Calculated properties

An O atom (bonded to 3 Ga; 3.46 Å from the defect) at an O vacancy with one H 2.2 Å away (charge -1; as H on metal; the missing O was bonded to 3 Ga; the metals nearest to the vacant site are Ga at 1.5 Å, Ga at 1.6 Å, Ga at 2.2 Å, In at 3.2 Å and Ga at 3.4 Å) in amorphous In-Ga oxide (In:Ga = 1:5) was studied in r2SCAN meta-GGA (remark: such values missed their lab check; a learned potential made the glass; metals trap two of the electrons, and in HSE06 such forms are almost never as stable as charge +1), where its oxygen-17 quadrupolar coupling C_Q equals 5.18 MHz and its electric-field-gradient (EFG) asymmetry η equals 0.08. Within LAK on r2SCAN geometries, an O atom (bonded to 2 In and 2 Zn at 1.99 to 2.27 Å) in amorphous In-Ga-Zn oxide (In:Ga:Zn = 5:1:6) (defect-free, quenched sample 6) (remark: such values missed their lab check; a learned potential made the glass) is found to have an oxygen-17 quadrupolar coupling C_Q of 4.12 MHz. An O atom (bonded to 2 In and 2 Ga; 3.16 Å from the defect) at an O vacancy holding one H (charge -1; as H on metal; the missing O was bonded to 2 In and 1 Ga; nearest metals In at 1.6 Å, Ga at 1.8 Å, In at 2.5 Å, Ga at 3.1 Å and Ga at 3.3 Å) in a-InGaO (In:Ga = 1:2) was studied in r2SCAN meta-GGA (remark: such values missed their lab check; a learned potential made the glass; metals trap two of the electrons, and in HSE06 such forms are almost never as stable as charge +1), where its oxygen-17 quadrupolar coupling C_Q equals 2.42 MHz and its electric-field-gradient (EFG) asymmetry η equals 0.66. Within LAK on r2SCAN geometries, an O atom (bonded to 2 In and 2 Ga; 2.75 Å from the defect) at an O vacancy holding two H (charge +2; as one H on metal and a hydroxyl; the missing O was bonded to 2 In and 1 Ga; nearest metals Ga at 1.8 Å, In at 2.3 Å, In at 2.9 Å, In at 3.7 Å and Ga at 3.7 Å) in a-InGaO (In:Ga = 1:1) (remark: such values missed their lab check; a learned potential made the glass) is found to have an oxygen-17 quadrupolar coupling C_Q of -2.93 MHz.